DFT results

TaNbRu<sub>5</sub>Pt in Pmm2, #25, -3% biaxial strain in the (001) plane by DFT (PBE) => density of states within about 0.2 eV of the Fermi level 0.994 states/eV per atom, energy relative to the unstrained cell 36.37 meV/atom, mean in-plane stress, positive in tension -12.45 GPa
W<sub>4</sub>Cr in R-3m, #166, -2% biaxial strain in the (11-20) plane by r2SCAN meta-GGA => density of states within about 0.2 eV of the Fermi level 0.469 states/eV per atom, energy relative to the unstrained cell 21.69 meV/atom, mean in-plane stress, positive in tension -11.90 GPa